Computed values

NiBi2F8, Hf(Bi) in a sheet, 1 out of 6 by r2SCAN+rVV10 (remark: not the ground state) → net spin magnetization integrated over the cell 5 μB, maximum local spin moment 1.537 μB
Fe3Ge2(10-11) slab (R-3m, No. 166), d_slab = 8.3 Å by PBEsol+DMFT → theoretical band gap 0.00 eV
La4HfTi2O12 (R-3, No. 148) by r2SCAN meta-GGA → theoretical band gap 3.83 eV
InNiBi (F-43m, No. 216) by DFT-LDA → near-Fermi-level density of states (DOS, window half-width ≈ 0.2 eV) 0.407 states/eV per atom, average Fermi velocity 7.772 10⁵ m/s, GH 32.74 GPa, VRH-averaged elastic modulus E 88.22 GPa, elastic modulus C11 163.6 GPa, elastic modulus C12 62.49 GPa
Au2In3(0001) slab (P63/mmc, No. 194), d_slab = 6.6 Å by PET-OMAD-S (machine-learned potential) → surface energy σ 0.62 J m-2
ScNiAlO4 (Imma, No. 74), Vac(Al)^0, 28-atom supercell by r2SCAN+rVV10 (remark: not the ground state) → net spin magnetization integrated over the cell 5 μB, maximum local spin moment 1.232 μB
Mg2Au4AgAl(11-20) slab (R-3m, No. 166), d_slab = 4.5 Å by HSE06 hybrid DFT (remark: doubtful: it includes the strain energy of another functional's geometry) → surface energy σ 0.87 J m-2
La5Sn2O12 (C2/m), neutral Sn vacancy, 38-atom cell by DFT-LDA → near-Fermi-level density of states (DOS, window half-width ≈ 0.4 eV) 0.824 states/eV per atom
Ni3ZnC (Pm-3m), Cu substituting for Zn, 1 in 8 by HSE06 hybrid DFT → near-Fermi-level density of states (DOS, window half-width ≈ 0.4 eV) 0.475 states/eV per atom
LaYGe3 (Cmcm, No. 63) by HISS → theoretical band gap 0.00 eV
TaNb4Mn5(101) slab (P4/mmm, No. 123), d_slab = 5.9 Å by r2SCAN+SOC → vacuum work function 3.87 eV
yttrium dicarbide (YC2) (C2/m, No. 12), Vac(C)^0 (next to 1 C), 24-atom supercell by DFT (PBEsol) → near-Fermi-level density of states (DOS, window half-width ≈ 0.4 eV) 0.194 states/eV per atom